compound & symmetry & method & maximum atom-resolved spin moment [Bohr magnetons] \\
\hline
K$_2$Mn$_2$O$_7$Sb$_2$ & P$\bar{3}$m1 & PBE+U & 4.000 \\